Simulation summary

| Crystal | Case | Functional | Remark | Minimum E$_{seg}$ with respect to an equivalent bulk Al$_{3}$Sc site (negative if bound) [eV] |
|---|---|---|---|---|
| Si substituting for Al at the Σ11 (113)[1-10] symmetric tilt grain boundary in L12 Al3Sc | 0.9 solute atoms/nm² | GGA-PBEsol | not checked against measurements | -0.28 |